First-principles data

1. Al4 In1 Sb5 [I-4m2, No. 119], -2.4% biaxial strain parallel to (001), zero out-of-plane strain: r2SCAN εs 12
2. F7 Sr1 Ta1 [P2_1/m, No. 11]: r2SCAN+D3(BJ)-ATM εs 8
3. magnesium metasilicate [R32, No. 155]: PBEsol εs 11; vs measured: MgSiO3 (enstatite, Pbca): static permittivity = 8.23
4. KCdClBr2 [P21/m]: r2SCAN εs 8
5. K1 Po1 Rb1 [I-4m2, No. 119]: r2SCAN+D3(BJ)-ATM εs 6
6. Ag2 B1 Ga1 S3 Se1 [P1, No. 1]: PBEsol εs 11
7. Ca1 Rb2 Se4 Th1 [P2/m, No. 10]: r2SCAN εs 10
8. CaP2N4 [Cc]: r2SCAN εs 11
9. Al2 As2 Ga1 In1 Sb2 [Cm, No. 8]: r2SCAN+D3(BJ)-ATM (remark: doubtful) εs 13
10. RbNaMgO2 [C2/c], at 15 GPa: r2SCAN εs 8
11. gallium niobate [C2/m, No. 12], +1.5% biaxial strain parallel to (001), zero out-of-plane strain: PBEsol εs 18
12. PbCd2SeTe2 [Cm], +1.5% uniaxial strain along [010], other dimensions held: r2SCAN εs 12
13. Br2 Cl1 Ga1 Rb1 [P-1, No. 2]: PBEsol εs 6
14. Ca2 O4 Zr1 [Pbam, No. 55]: r2SCAN+D3(BJ)-ATM εs 18
15. dipotassium diselenide [P6_3/mmc, No. 194]: r2SCAN+D3(BJ) (remark: doubtful) εs 6
16. In1 N2 Sc1 [Pmmn, No. 59]: PBEsol εs 42
17. Ge2 O6 Ti1 [P-31m, No. 162]: r2SCAN εs 35
18. Al2 S1 Te2 [Imm2, No. 44]: PBEsol εs 10
19. Li2 N2 Ti1 [P-3m1, No. 164], [1-100] axis strained uniaxially by +2.4%: LDA+U εs 53
20. Li2 S1 Sc2 Se4 Zn1 [Cm, No. 8]: r2SCAN εs 8
21. K2LaBiTe4 [P2/m]: r2SCAN εs 26
22. Ra1 Se3 Sr2 [P-3m1, No. 164], (11-20) plane strained biaxially by -1%: PBEsol εs 12
23. Na2 S2 Se2 Si1 Zn1 [Fmm2, No. 42]: PBEsol εs 8
24. As1 K2 Na1 [F-43m, No. 216]: PBEsol (remark: doubtful) εs 19
25. zinc blende ZnSe [F-43m, No. 216], [110] axis strained uniaxially by +2.25%: LDA+U εs 10; vs measured: unstrained ZnSe (F-43m): static permittivity = 9.2 (300 K)
26. La1 Na1 S1 Se2 Sr1 [Cmcm, No. 63]: PBEsol εs 19
27. O4 Sb1 Ta1 [Cmc2_1, No. 36]: r2SCAN εs 29
28. Ag1 F2 K1 [P6_3/mmc, No. 194]: r2SCAN εs 8
29. Ba1 I1 Se1 [Immm, No. 71]: r2SCAN εs 7
30. Al1 Mg1 N3 Si1 [P2_1, No. 4]: PBEsol εs 9
31. calcium peroxide [Pna2_1, No. 33], -3% biaxial strain parallel to (001), zero out-of-plane strain: PBEsol εs 9
32. RhAl3S6 [R-3], -0.8% uniaxial strain along [0001]: PBEsol (remark: doubtful) εs 17